Simulation summary

## reaction Ru(tmm)(CO)3* → Ru(CO)3* + tmm* on Ru(0001) precovered with 10.1 O per nm², 1.59 nm² cell, tmm: trimethylenemethane
harmonic transition-state theory on optB88-vdW//rev-vdW-DF2 results
remark: the same calculation in rev-vdW-DF2 missed its lab check on clean surfaces' barriers; the barrier may be far too high, as the path may not begin at the reactant's lowest pose; DFT didn't follow the whole path; may be too fast, as any rise to the separated fragments isn't counted
log10 of the forward rate constant in s⁻¹ at 200 °C: -3.6
log10 of the forward rate constant in s⁻¹ at 300 °C: -0.6
log10 of the forward rate constant in s⁻¹ at 400 °C: 1.5
log10 of the reactive sticking coefficient at 300 °C, neglecting site blocking by the layer: -7.5

## pristine tungsten (110) substrate, surface W atom (bonded to 10 W, and to O and Cl of the adsorbate; 0.1 Å above the adsorbate-free surface's top heavy atom) beside intact adsorbed MoO2Cl2, at a coverage of 0.88/nm²
r²SCAN+rVV10 results
remark: partly dissociated, with a bond stretched by over 18%; at best metastable, as a reacted form is lower
minimum W–W bond length: 2.74 angstrom
d_max(W–W): 3.27 angstrom
d(W–O_ads): 2.20 angstrom
d(W–Cl_ads): 2.54 angstrom

## single gas-phase pair of neutral Be and Tl atoms, lowest electronic state found, relative to the separated-atom limit
scalar-relativistic LDA results
remark: not checked against measurements; lacks spin-orbit coupling, which matters here
pair interaction energy at an interatomic distance of 0.7 Å: 194.7 eV
pair interaction energy at an interatomic distance of 0.8 Å: 119.7 eV
pair interaction energy at an interatomic distance of 0.9 Å: 75.09 eV
pair interaction energy at an interatomic distance of 1 Å: 48.25 eV
pair interaction energy at an interatomic distance of 1.1 Å: 31.61 eV
pair interaction energy at an interatomic distance of 1.2 Å: 20.94 eV

## NH2NH* → NHNH* + H* on Hf/N-terminated HfN(100)
RPBE//rev-vdW-DF2 results
remark: the program warned about an electronic state
activation barrier relative to the adsorbed reactant: 1.09 eV

## gas-phase dissociative ionization e⁻ + ZnMeEt → ZnEt⁺ + CH3 + 2 e⁻
ωB97M-V//ωB97X-D3(BJ) results
remark: not checked against measurements
thermochemical reaction threshold ΔE(0 K): 10.09 eV

## charge-compensated wurtzite Al0.83Sc0.17N with 2.08% of the cation sites and 2.08% of the N sites vacant, zero pressure, one Al39Sc8N47 SQS, single-domain state
DFT-PBEsol results
piezoelectric constant e33: 2.17 C m⁻²
piezoelectric constant e31: -0.64 C m⁻²
piezoelectric constant e15: -0.29 C m⁻²
e31,f: -1.72 C m⁻²

## amorphous SiO2 with 4.1 OH per nm², reaction O-H* + Hf(MeCp)2Me(OMe) → O-Hf(MeCp)2Me* + MeOH (Hf(MeCp)2Me(OMe) = methoxo(methyl)bis(methylcyclopentadienyl)hafnium) at a full inhibitor layer of (dimethylamino)trimethylsilane (bound by SiMe3(NMe2) + H* → SiC3H9* + C2H7N; 2.8 per nm²), less one molecule per cell,, 1.45 nm² cell, gas at 10 Pa
transition-state theory on r²SCAN+rVV10 results
remark: not checked against measurements; one patch of a glass that a learned potential made; the separated products may be too high; the slab has a lower form; with estimated vibrations
Arrhenius desorption energy E_des of the gaseous product, T = 250 °C: 0.60 eV
log10 of the prefactor of desorption of the gaseous product in s⁻¹ at 250 °C: 16.7
base-10 logarithm of the product desorption rate constant in s⁻¹ at 250 °C: 10.9

## tetragonal Ru2Al3 (I4/mmm, No. 139), Cl interstitial (Cl_i), in 1 bar HCl + 1 bar H2, provided no compound precipitates
RPBE on rescaled r²SCAN geometries results
remark: not checked against measurements
base-10 logarithm of the solid solubility of chlorine at 100 °C in atoms per matrix atom: -78.2
base-10 logarithm of the solid solubility of chlorine at 400 °C in atoms per matrix atom: -45.9
base-10 logarithm of the solid solubility of chlorine at 800 °C in atoms per matrix atom: -30.9

## cubic indium phosphide (InP) (F-43m, No. 216), tensile axis ∥ [211], all other σij = 0
DFT-r2SCAN results
transverse strain ε⊥ orthogonal to [01-1] and the load under an applied tensile strain of 15%: -3.3 %
transverse strain ε⊥ orthogonal to [01-1] and the load under an applied tensile strain of 17.5%: -3.8 %
transverse strain ε⊥ orthogonal to [01-1] and the load under an applied tensile strain of 20%: -4.2 %
transverse strain ε⊥ orthogonal to [01-1] and the load under an applied tensile strain of 21.2%: -4.5 %
transverse strain ε⊥ orthogonal to [01-1] and the load under an applied tensile strain of 22.5%: -4.5 %

## gaseous Zn(SMe)2, name: bis(methanethiolato)zinc
ωB97X-D3(BJ) results
centre-to-ligand Zn–S distance: 2.153 angstrom
∠S–Zn–S: 180 °

## a shorted capacitor of polar (Pca21) Hf0.5Zr0.5O2 (111) between Ru(0001) electrodes, 6 cation planes thick, ordered alloy, hcp Ru strained to fit the film, abrupt single-domain model, polarization counted from cubic fluorite, with 1/2 O removed for each outermost cation at its top interface, polarized away from the top interface
HSE06 band edges on the r²SCAN+rVV10 line-up results
remark: this method missed its lab check
electron SBH at the interface on the tail side of the polarization vector: 2.04 eV
n-type SBH (polarization into the interface): 2.44 eV
depth of the valence-band maximum below the electrode Fermi level (P away from the interface): 3.69 eV
hole SBH at the interface on the head side of the polarization vector: 3.29 eV

## AlH3(N(CH3)3) adsorbed on Al-terminated θ-CuAl2(001)
rev-vdW-DF2 results
remark: this method missed its lab check
adsorption energy E_ads (negative = bound): -1.75 eV
formation energy relative to Al(s), CH4(g), NH3(g) and H2(g): 0.86 eV

## N/Ge(100)-p(2×2) (bare surface, buckled dimers), surface coverage 0.78 /nm²
r²SCAN+rVV10 results
remark: this method missed its lab check; the gap nearly closes, so it's sensitive to the cell and method; a bond of the surface opens
adsorption energy (negative if bound): -3.70 eV
E_ads (vs. ½ N2): 1.10 eV

## O vacancy in a stack of orthorhombic Hf0.5Zr0.5O2 between W(001) electrodes with 6.0 more O per nm², o-Hf0.5Zr0.5O2, interface 1, distance to outer electrode plane 4.6 Å, first shell 2 Hf + 1 Zr, 7.5×10¹³/cm²
LAK results
remark: one site in one model; not checked against measurements
formation energy at the Fermi energy of the electrode, using the O2 molecule as the chemical potential reference: 5.85 eV
reaction energy for O scavenging from this site by the electrode, interstitial incorporation in its interior (negative = exothermic): 6.15 eV
reaction energy for moving this site's oxygen atom to the nearer interface (negative = exothermic): 1.70 eV

## Ni(CH3C(CH2)CH3)Cl adsorbed on Al/Ni-terminated NiAl(110)
RPBE//rev-vdW-DF2 results
remark: the same calculation in rev-vdW-DF2 missed its lab check
formation energy relative to Ni(s), CH4(g), HCl(g) and H2(g): 2.97 eV

## fluorinated monoclinic HfO2(-111), with 18.3 F per nm², ligand transfer F* + Al(C2H5)3 → C2H5* + AlF(C2H5)2, which hands C2H5 to a top Hf atom (originally bonded to 5 F and 3 O), 1.31 nm² cell
RPBE//r²SCAN+rVV10 results
remark: not checked against measurements; the starting site has a lower form; the surface is metastable, as it has a lower form
energy of adsorption before the reaction step (negative if bound): 0.29 eV
energy change of reaction, separated reactants to products after desorption: 0.40 eV
reaction energy before product desorption, relative to the separated reactants: -1.11 eV
energy change on desorption of the gaseous product: 1.51 eV

## Al substituting for Zr paired with an O vacancy at the 180° domain wall on (100) in polar orthorhombic (Pca2₁) ZrO2, tetragonal mode preserved across the wall, polar layers in registry, charge state +1, defect pair at (0, 0, 0) and (0.25, -0.25, 0.25) in the nonpolar parent cell, 3-fold coordinated O site, one pair per 51 Å² of wall, wall motion with O remaining inside its cation tetrahedron
PBEsol on r²SCAN+rVV10 geometries results
remark: not checked against measurements; depends on the cell's width
DW migration barrier, defect-free, same wall area: 0.198 eV

## decomposition of adsorbed Mo(NH3)(CO)5 to adsorbed Mo(NH3)(CO)4 and CO over the Mo/N-terminated (001) surface of β-Mo2N
optB88-vdW//rev-vdW-DF2 results
remark: the same calculation in rev-vdW-DF2 missed its lab check; an earlier saddle may be higher; the saddle is mainly another motion than the bond's breaking
activation barrier relative to the adsorbed reactant: 0.52 eV

## underdense amorphous InGaZnO4 of density 4.75 g/cm³, Ga atom (bonded to 4 O; 3.53 Å from the defect) at interstitial H (charge +1; as a hydroxyl; nearest metals In at 2.6 Å, In at 2.6 Å, Zn at 2.8 Å, In at 2.8 Å and Zn at 3.0 Å)
HSE06 on r²SCAN geometries results
remark: such values missed their lab check; a learned potential made the glass; the sign means little, as η is near 1
⁷¹Ga NMR quadrupolar coupling parameter C_Q: -12.4 MHz

## methyl-terminated OSG (SiCOH) with Me/Si ≈ 0.33 (Si30C10O55H30 cell), reaction Si-O + NH3 → Si-NH2 + H-O of one molecule with one Si-O bond, site selected as typical, Si–O distance 1.6 Å, first shell of 4 O for the attacked Si and 2 Si for the leaving O, Si–O–Si = 153°
r²SCAN on r²SCAN+rVV10 geometries results
remark: not checked against measurements; the glass is a bond-switching model
reactant complex energy with respect to the isolated molecule and the empty glass: 1.45 eV

## amorphous oxide with a metal composition of In:Ga:Zn = 1:3:6, Ga atom (bonded to 4 O at 1.78 to 1.92 Å), defect-free, melt-quenched sample 2
HSE06 on r²SCAN geometries results
remark: such values missed their lab check; a learned potential made the glass
⁷¹Ga NMR quadrupolar coupling parameter C_Q: -22.7 MHz

## fluorinated α-Al2O3(1-102), with 8.2 terminal F and 8.2 bridging F per nm², surface F atom (bonded to 3 Al; 1.5 Å below the surface's top heavy atom; one of 10 alike)
r²SCAN ΔSCF on r²SCAN+rVV10 geometries results
remark: its lab check passed, but had no case like this; the surface is metastable, as it has a lower form
F 1s BE (vs. E_vac, one-point calibration to experiment): 696.48 eV

## gas-phase dissociation SiCl2(PMe3)⁺ → SiCl2 + PMe3⁺
ωB97M-V//ωB97X-D3(BJ) results
remark: not checked against measurements
dissociation energy at 0 K: 1.66 eV

## cubic zinc telluride, P dopant on a Zn site (P_Zn)
r²SCAN+rVV10 results
r_min(P–Zn), charge state q = -2: 2.37 angstrom
P off-site displacement, q = -2: 1.46 angstrom
r_min(P–Zn), charge state q = -3: 2.29 angstrom
P off-site displacement, q = -3: 1.69 angstrom